amorphous-phase InGaZnO4, O atom (bonded to 2 In, 1 Ga and 1 Zn; 3.87 Å from the defect) at an O vacancy holding one H (charge +1; as H on metal; the missing O was bonded to 1 In, 1 Ga and 1 Zn; nearest metals In at 1.9 Å, Ga at 2.3 Å, Zn at 2.4 Å, In at 2.8 Å and In at 3.4 Å) by r²SCAN (remark: not checked against measurements; a learned potential made the glass; without the cell's charged background, about 0.2 eV higher per unit of positive charge; with the core hole its sign may differ) => initial-state O 1s binding-energy shift (relative to its element's mean in the defect-free film) 0.44 eV, initial-state O 1s binding-energy shift (relative to the same atom without the defect) 0.14 eV